Calculated properties

| Formula | Case | Method | Result |
|---|---|---|---|
| sphalerite (ZnS) | defect pair of a sodium dopant on a zinc site and the hydrogen interstitial, charge 0, C3v symmetry, local vibrational mode: the 7th highest of 8, mostly of atoms other than the defect's H and Na, in a phonon gap | DFT (r2SCAN) | fraction of the mode's kinetic energy on a Zn atom 2.81 Å from the defect's Na atom (3rd largest fraction among 3 such atoms) 0.07 |
| GaN | defect pair of a gallium monovacancy and the hydrogen interstitial, charge -1, C1 but nearly Cs symmetry, local vibrational mode: the 2nd highest of 4, a bend or wag of H across its bond to N | DFT (r2SCAN) | fractional contribution of the defect's hydrogen atom to the kinetic energy of the mode 0.92; squared amplitude of the normalised mass-weighted eigenvector on one N atom at a distance of 1.03 Å from the defect H 0.07; polar angle θ of the displacement relative to c (defect H) 60 degrees |